Calculated properties

Calculations on wurtzite GaN with In on 16.7% of the cation sites ((0001) film at +3% biaxial strain, one quasi-random Ga40In8N48 cell, lowest unconstrained path found for polarization reversal in 48 formula units) with LDA (remark: not checked against measurements) yield a transition-state energy for polarization switching, relative to the initial polar state of 100.6 meV per formula unit.
With r²SCAN, we obtain for polar orthorhombic (Pca21) ZrO2 with Zn on 3.12% of the cation sites and compensating vacancies on 1.56% of the O sites ((001) film at -2% biaxial strain, one quasi-random Zr31ZnO63 cell, lowest unconstrained path found for polarization reversal in 32 formula units) (remark: not checked against measurements; the path passes a structure below both polar states) a transition-state energy for polarization switching, relative to the initial polar state of 26.2 meV per formula unit.
Calculations on polar orthorhombic (Pca21) Hf0.25Zr0.75O2 with Mg on 3.12% of the cation sites and compensating vacancies on 1.56% of the O sites (stress-free, one quasi-random Zr24Hf7MgO63 cell, uniform polarization reversal with oxygen crossing the cation planes, through Pbcm) with GGA-PBEsol (remark: not checked against measurements) yield a transition-state energy for polarization switching, relative to the initial polar state of 136.3 meV per formula unit, an energy difference between the reversed and initial states at fixed dopant positions of 0.1 meV per formula unit and a ferroelectric polarization Ps along c, half of the total reversal 2P_s of 65.7 μC cm⁻².
With HSE06 on r2SCAN+rVV10 geometries, we obtain for polar o-phase ZrO2 (Pca2_1) doped with Mg on 3.12% of cation sites, with 1.56% of the O sites vacant for charge compensation and a further 3.12% vacant uncompensated (σ = 0, Zr31MgO61 SQS (one configuration), homogeneous P reversal through Pbcm, O anions traversing the metal planes) (remark: not checked against measurements) a transition-state energy for polarization switching, relative to the initial polar state of 152.2 meV per formula unit.
Calculations on Pca2₁ ZrO2 with 6.25% Mg on cation sites, compensated by vacancies on 3.12% of O sites (0% biaxially strained (111) film, disorder represented by a single Zr30Mg2O62 SQS, concerted polarization flip along the tetragonal pathway) with GGA-PBEsol (remark: not checked against measurements; the tetragonal structure is distorted) yield a transition-state energy for polarization switching, relative to the initial polar state of 14.2 meV per formula unit, an energy difference between the reversed and initial states at fixed dopant positions of 0.8 meV per formula unit and a ferroelectric polarization Ps along c, half of the total reversal 2P_s of 45.1 μC cm⁻².
Calculations on Al-doped polar orthorhombic ZrO2 (Pca2₁) with Al on 6.25% of cation sites, compensating vacancies on 1.56% of O sites, and the dopants filling adjacent cation planes normal to b in turn (stress: 0, cell: Zr30Al2O63, polarization reversal path: lowest found without constraints, formula units switched: 32) with LDA (remark: not checked against measurements) yield a transition-state energy for polarization switching, relative to the initial polar state of 4.6 meV per formula unit.
With r²SCAN, we obtain for wurtzite Al0.67Sc0.33N with Y on 16.7% of the cation sites ((0001) film at -2% biaxial strain, one quasi-random Al24Sc16Y8N48 cell, uniform polarization reversal through the layered hexagonal structure) (remark: not checked against measurements) a transition-state energy for polarization switching, relative to the initial polar state of 294.8 meV per formula unit and an energy difference between the reversed and initial states at fixed dopant positions of -1.0 meV per formula unit.
With r2SCAN+rVV10, we obtain for ZrO2:(Zn,Mo) in the polar Pca2₁ phase, on 3.12% and 3.12% of cation sites respectively (σ = 0, Zr30ZnMoO64 SQS (one configuration), homogeneous P reversal through Pbcm, O anions traversing the metal planes) (remark: not checked against measurements) a transition-state energy for polarization switching, relative to the initial polar state of 123.0 meV per formula unit, an energy difference between the reversed and initial states at fixed dopant positions of -1.2 meV per formula unit and a ferroelectric polarization Ps along c, half of the total reversal 2P_s of 68.2 μC cm⁻².
Calculations on polar orthorhombic (Pca21) HfO2 with Sr on 3.12% of the cation sites and W on 3.12% of the cation sites (stress-free, one quasi-random Hf30SrWO64 cell, uniform polarization reversal with the polar and spacer layers swapping roles) with r2SCAN+rVV10 (remark: not checked against measurements; another path to the same state is lower) yield a transition-state energy for polarization switching, relative to the initial polar state of 70.3 meV per formula unit.
Calculations on wurtzite AlN with O on 6.25% of the anion sites and compensating vacancies on 2.08% of the cation sites ((0001) film at -2% biaxial strain, Al47N45O3 cell, lowest unconstrained path found for polarization reversal in 48 formula units) with r2SCAN+rVV10 (remark: not checked against measurements) yield a transition-state energy for polarization switching, relative to the initial polar state of 91.6 meV per formula unit.
With LDA, we obtain for Pca2₁ ZrO2 with 3.12% Be on cation sites, compensated by vacancies on 1.56% of O sites ((111) film, εxx = εyy = -2%, single SQS cell (Zr31BeO63), lowest unconstrained switching pathway found, 32 f.u. switched) (remark: not checked against measurements; the path passes a structure below both polar states) a transition-state energy for polarization switching, relative to the initial polar state of 14.5 meV per formula unit.
Calculations on w-Zn0.67Mg0.33O with 8.33% In and 4.17% compensating vacancies on the cation sublattice (σ = 0, Zn26Mg16In4O48 SQS (one configuration), lowest path found for P reversal of 48 f.u., no constraint on the path) with r2SCAN+rVV10 (remark: not checked against measurements; the path passes a structure below both polar states; the saddle is unconfirmed) yield a transition-state energy for polarization switching, relative to the initial polar state of 1.8 meV per formula unit.
With GGA-PBEsol, we obtain for wurtzite AlN with Li on 12.5% of the cation sites and Ta on 12.5% of the cation sites (stress-free, one quasi-random Al36Li6Ta6N48 cell, uniform polarization reversal through the layered hexagonal structure) (remark: not checked against measurements) a transition-state energy for polarization switching, relative to the initial polar state of 48.3 meV per formula unit, an energy difference between the reversed and initial states at fixed dopant positions of -36.9 meV per formula unit and a ferroelectric polarization Ps along c, half of the total reversal 2P_s of 107.8 μC cm⁻².
With HSE06 on r2SCAN+rVV10 geometries, we obtain for wurtzite ZnS with 16.7% Ca on the cation sublattice (zero pressure, single Zn40Ca8S48 SQS realization, uniform (no nucleation or domain walls) switching through the layered hexagonal structure) (remark: not checked against measurements) a transition-state energy for polarization switching, relative to the initial polar state of 235.6 meV per formula unit.
Calculations on polar orthorhombic (Pca21) ZrO2 with Ti on 12.5% of the cation sites (Zr28Ti4O64 SQS (one configuration), (111) film strained biaxially by -2%, collective polarization reversal with role reversal of polar and spacer layers) with r²SCAN (remark: not checked against measurements) yield a transition-state energy for polarization switching, relative to the initial polar state of 25.9 meV per formula unit, an energy difference between the reversed and initial states at fixed dopant positions of -0.7 meV per formula unit and a ferroelectric polarization Ps along c, half of the total reversal 2P_s of 56.0 μC cm⁻².
Calculations on wurtzite AlN with Mg on 25% of the cation sites and Zr on 25% of the cation sites, with the dopants filling adjacent basal planes in turn (stress-free, Al24Mg12Zr12N48 cell, lowest unconstrained path found for polarization reversal in 48 formula units) with r2SCAN+rVV10 (remark: not checked against measurements; its saddle is one of uniform reversal) yield a transition-state energy for polarization switching, relative to the initial polar state of 51.1 meV per formula unit.
With r2SCAN+rVV10, we obtain for wurtzite AlN with Be on 25% of the cation sites and Si on 25% of the cation sites (stress-free, one quasi-random Al24Be12Si12N48 cell, lowest unconstrained path found for polarization reversal in 48 formula units) (remark: not checked against measurements) a transition-state energy for polarization switching, relative to the initial polar state of 87.3 meV per formula unit.
With r²SCAN, we obtain for vacancy-compensated, anion-doped Pca2₁ ZrO2 with N on 3.12% of anion sites and 1.56% of O sites empty ((111) film, -2% biaxial strain, Zr32O61N2 supercell, uniform switching with O crossing the cation planes via Pbcm) (remark: not checked against measurements) a transition-state energy for polarization switching, relative to the initial polar state of 145.5 meV per formula unit, an energy difference between the reversed and initial states at fixed dopant positions of 19.0 meV per formula unit and a ferroelectric polarization Ps along c, half of the total reversal 2P_s of 67.8 μC cm⁻².
With r2SCAN+rVV10, we obtain for Pca2₁ Hf0.25Zr0.75O2 with 6.25% Gd on cation sites, compensated by vacancies on 1.56% of O sites (σ = 0, one Zr23Hf7Gd2O63 SQS supercell, coherent polarization reversal with polar/spacer layer exchange) (remark: not checked against measurements) a transition-state energy for polarization switching, relative to the initial polar state of 38.4 meV per formula unit, an energy difference between the reversed and initial states at fixed dopant positions of 17.4 meV per formula unit and a ferroelectric polarization Ps along c, half of the total reversal 2P_s of 47.9 μC cm⁻².
With LDA, we obtain for Pca2₁ Hf0.5Zr0.5O2 with 3.12% Sr on cation sites, compensated by vacancies on 1.56% of O sites (ε = +2% (biaxial), (111) film, Zr16Hf15SrO63 SQS supercell, uniform P reversal, oxygen moving across the cation planes via a Pbcm structure) (remark: not checked against measurements) a transition-state energy for polarization switching, relative to the initial polar state of 155.4 meV per formula unit, an energy difference between the reversed and initial states at fixed dopant positions of 0.1 meV per formula unit and a ferroelectric polarization Ps along c, half of the total reversal 2P_s of 68.1 μC cm⁻².
Calculations on wz-AlN:Y (16.7 at.% of cations) with Y in unbroken [0001] columns (stress: 0, cell: Al40Y8N48, polarization reversal path: lowest found without constraints, formula units switched: 48) with r²SCAN (remark: not checked against measurements) yield a transition-state energy for polarization switching, relative to the initial polar state of 73.6 meV per formula unit.
Calculations on wurtzite AlN with Nd on 4.17% of the cation sites (stress-free, one quasi-random Al46Nd2N48 cell, lowest unconstrained path found for polarization reversal in 48 formula units) with HSE06 on r2SCAN+rVV10 geometries (remark: not checked against measurements) yield a transition-state energy for polarization switching, relative to the initial polar state of 77.6 meV per formula unit.
Calculations on Hf0.5Zr0.5O2:(Y,Ta) in the polar Pca2₁ phase, on 6.25% and 6.25% of cation sites respectively ((001) film, εxx = εyy = -2%, single SQS cell (Hf14Zr14Y2Ta2O64), lowest unconstrained switching pathway found, 32 f.u. switched) with r2SCAN+rVV10 (remark: not checked against measurements; the path passes a structure below both polar states) yield a transition-state energy for polarization switching, relative to the initial polar state of 32.9 meV per formula unit.
With HSE06 on r2SCAN+rVV10 geometries, we obtain for Hf0.5Zr0.5O2:(La,Ta) in the polar Pca2₁ phase, on 6.25% and 6.25% of cation sites respectively (Hf14Zr14La2Ta2O64 SQS (one configuration), (001) film strained biaxially by 0%, collective polarization reversal with role reversal of polar and spacer layers) (remark: not checked against measurements) a transition-state energy for polarization switching, relative to the initial polar state of 41.5 meV per formula unit.
Calculations on polar orthorhombic ZrO2 (S.G. 29, Pca21), 3.12% O site vacancies, uncompensated ((001) film, +2% biaxial strain, Zr32O62 supercell, uniform switching with O crossing the cation planes via Pbcm) with GGA-PBEsol (remark: not checked against measurements) yield a transition-state energy for polarization switching, relative to the initial polar state of 108.1 meV per formula unit, an energy difference between the reversed and initial states at fixed dopant positions of 2.3 meV per formula unit and a ferroelectric polarization Ps along c, half of the total reversal 2P_s of 66.0 μC cm⁻².
With r²SCAN, we obtain for Pca2₁ HfO2 with 6.25% Lu on cation sites, compensated by vacancies on 1.56% of O sites ((001) film, εxx = εyy = -2%, single SQS cell (Hf30Lu2O63), lowest unconstrained switching pathway found, 32 f.u. switched) (remark: not checked against measurements; the path passes a structure below both polar states) a transition-state energy for polarization switching, relative to the initial polar state of 29.0 meV per formula unit.
Calculations on HfO2:(Y,Mo) in the polar Pca2₁ phase, on 6.25% and 3.12% of cation sites respectively (zero external stress, single Hf29Y2MoO64 SQS cell, concerted ferroelectric switching via tetragonal geometry) with r²SCAN (remark: not checked against measurements) yield a transition-state energy for polarization switching, relative to the initial polar state of 58.6 meV per formula unit, an energy difference between the reversed and initial states at fixed dopant positions of -6.7 meV per formula unit and a ferroelectric polarization Ps along c, half of the total reversal 2P_s of 50.8 μC cm⁻².
Calculations on zinc- and zirconium-codoped wurtzite GaN, with 8.33% and 8.33% of cation sites occupied, respectively (ε = -2% (biaxial), (0001) film, Ga40Zn4Zr4N48 SQS supercell, collective wurtzite-to-wurtzite inversion via the layered-hexagonal geometry) with LDA (remark: not checked against measurements) yield a transition-state energy for polarization switching, relative to the initial polar state of 552.1 meV per formula unit, an energy difference between the reversed and initial states at fixed dopant positions of 2.0 meV per formula unit and a ferroelectric polarization Ps along c, half of the total reversal 2P_s of 138.9 μC cm⁻².
With r2SCAN+rVV10, we obtain for polar o-Hf0.5Zr0.5O2 co-doped with cation-site Sc (3.12%) and anion-site F (1.56%) (σ = 0, Zr16Hf15ScO63F SQS (one configuration), homogeneous P reversal through Pbcm, O anions traversing the metal planes) (remark: not checked against measurements) a transition-state energy for polarization switching, relative to the initial polar state of 143.5 meV per formula unit, an energy difference between the reversed and initial states at fixed dopant positions of 0.5 meV per formula unit and a ferroelectric polarization Ps along c, half of the total reversal 2P_s of 66.4 μC cm⁻².
With HSE06 on r2SCAN+rVV10 geometries, we obtain for polar orthorhombic (Pca21) HfO2 with N on 1.56% of the anion sites and H on 1.56% of the anion sites (mechanically free Hf32O62NH cell, single-domain switching by way of Pbcm, oxygen traversing the cation layers) (remark: not checked against measurements) a transition-state energy for polarization switching, relative to the initial polar state of 189.7 meV per formula unit.
Calculations on Pca2₁ Hf0.75Zr0.25O2 with 6.25% Al on cation sites, compensated by vacancies on 1.56% of O sites (σ = 0, Hf23Zr7Al2O63 SQS (one configuration), homogeneous P reversal through Pbcm, O anions traversing the metal planes) with r2SCAN+rVV10 (remark: not checked against measurements) yield a transition-state energy for polarization switching, relative to the initial polar state of 147.5 meV per formula unit, an energy difference between the reversed and initial states at fixed dopant positions of 10.3 meV per formula unit and a ferroelectric polarization Ps along c, half of the total reversal 2P_s of 72.4 μC cm⁻².
With HSE06 on r2SCAN+rVV10 geometries, we obtain for polar orthorhombic (Pca21) HfO2 with La on 6.25% of the cation sites and P on 6.25% of the cation sites (stress-free, one quasi-random Hf28La2P2O64 cell, lowest unconstrained path found for polarization reversal in 32 formula units) (remark: not checked against measurements; the polar phase is strongly distorted) a transition-state energy for polarization switching, relative to the initial polar state of 26.5 meV per formula unit.